Simulation summary

Y2Ru3Co (R-3m), hafnium incorporated on the yttrium sublattice, dopant: Hf, 25%
functional: DFT (r2SCAN)
a: 5.252 Å
c: 12.60 Å
⟨dNN⟩ (dopant site, 16-fold coordination): 3.071 Å
relative change in volume per atom: -2.553 %

SrPdZnGa (R3m)
functional: hybrid DFT (HSE06)
electronic density of states near the Fermi level (within about 0.4 eV): 0.365 states/eV per atom

tungsten hemiboride (I4/mcm)
functional: DFT (r2SCAN)
a: 5.559 Å
c: 4.761 Å
observed: a = 5.564 Å (tetragonal)

Cd5ZnTe6(10-10) surface (P31m), t_film = 6.8 Å
functional: HSEsol
ionization potential: 5.94 eV

ordered Ta2W0.5Mo0.5, film with its surfaces parallel to the (110) planes, ~9 Å thick, outermost W replaced by Cr
functional: DFT-PBEsol
avg. NN distance rNN: 2.634 Å
z_max − z_min of the atomic positions: 6.661 Å
substituent–host nearest-neighbor distance in the film: 2.562 Å

TbCuSb2 (P4/nmm), (100) surface, 8.6 Å film
functional: PBEsol+SOC
calculated energy band gap: 0.00 eV

MnFeB3 (Cmcm), (001) surface, 8.8 Å film
functional: DFT (r2SCAN)
electronic density of states near the Fermi level (within about 0.2 eV): 0.338 states/eV per atom
spin polarisation in the vicinity of the Fermi level: -32.70 %
largest atomic spin magnetic moment: 2.938 μ_B

CuLi4 (I4/m)
functional: r2SCAN+SOC
mean atomic volume: 15.9 Å³/atom

VSe5, titanium incorporated on the vanadium sublattice in a sheet, 1 of 6 replaced
functional: DFT-PBEsol
remark: doubtful
work function Φ: 4.55 eV

Cu2P (P4/nmm)
functional: PET-MAD-S 1.6 (machine-learned potential)
remark: without LO-TO splitting
top zone-centre optical mode: 373 cm^-1

Zr12S6Se17Cl, free-standing 2D crystal
functional: vdW-DF-cx
remark: doubtful
work function Φ: 5.12 eV

BeHg5Te6 (Cm)
functional: DFT (r2SCAN)
mean atomic volume: 32.9 Å³/atom

Nb5Ru (P4/mmm)
functional: vdW-DF3-opt2
electronic density of states near the Fermi level (within about 0.4 eV): 0.835 states/eV per atom

Cu2SiS3, film with its surfaces parallel to the (010) planes, ~11 Å thick, indexed on the ordered crystal's axes
functional: DFT (r2SCAN)
calculated energy band gap: 0.53 eV

Ti2W2N3 (I4/mmm), neutral titanium monovacancy, 35 atoms per supercell, pure elements as reference
functional: DFT (r2SCAN)
formation enthalpy: 2.73 eV

Ta4TiC5(0 0 1) surface (Immm), t_film = 7.8 Å
functional: DFT (r2SCAN)
avg. NN distance rNN: 2.151 Å
extent of the slab's atomic coordinates along the surface normal: 6.252 Å
minimum nearest-neighbour distance: 2.088 Å

Y2CuGa(1 1 0) surface (Fm-3m), t_film = 12.3 Å
functional: LDA (VWN)
remark: doubtful
electronic density of states near the Fermi level (within about 0.2 eV): 0.743 states/eV per atom

FePd7 (Fm-3m), ruthenium incorporated on the iron sublattice, 1 of 4 replaced
functional: r2SCAN+rVV10
electronic density of states near the Fermi level (within about 0.4 eV): 0.994 states/eV per atom
spin polarisation in the vicinity of the Fermi level: -49.04 %
total spin moment ms of the cell: 24.2 μ_B
largest atomic spin magnetic moment: 3.652 μ_B

MoBiF6 (R-3)
functional: HISS
conduction-band effective mass: 0.81 m₀

MgHgZn4S6 (P3m1), neutral lithium in an interstitial position, 36 atoms per supercell, pure elements as reference
functional: AM05
remark: doubtful: it includes the strain energy of another functional's geometry
formation enthalpy: 0.28 eV

La3CoGa3Sn2(10-10) surface (P-62m), t_film = 6.4 Å
functional: DFT (r2SCAN)
specific surface energy: 0.76 J/m^2

K6O2Se(11-20) surface (P-31m), t_film = 13.8 Å
functional: HISS+SOC
calculated energy band gap: 2.24 eV

In2Te (Cmcm)
functional: SCAN+rVV10
electronic density of states near the Fermi level (within about 0.2 eV): 0.371 states/eV per atom

SrCa3Rh (P-1), neutral rhodium monovacancy, 30 atoms per supercell
functional: hybrid DFT (HSE06)
electronic density of states near the Fermi level (within about 0.4 eV): 0.630 states/eV per atom